compound  case  method  remark  core-level C 1s binding-energy shift (relative to C bonded to 2 H, O and C in gaseous Sb(OEt)3) [eV]  final-state (screening) part of the C 1s shift (relative to C bonded to 2 H, O and C in gaseous Sb(OEt)3) [eV]
hydroxylated α-cristobalite SiO2(101) (single silanols, 4.9 OH/nm²)  C atom (in C2H5OSb; bonded to 2 H, O and C) of the adsorbed product of the step O-Sb(OEt)2* + H → O-Sb(OEt)* + EtOH (earlier: Sb(OEt)3 binds at O-H and loses OEt as EtOH), coverage 0.61 × 10¹⁴ cm⁻²  r²SCAN ΔSCF on r²SCAN+rVV10 geometries  not checked against measurements; the product may have lower forms; less sure, as electrons probably drifted into a level that the hole pulls down  -0.33  -0.55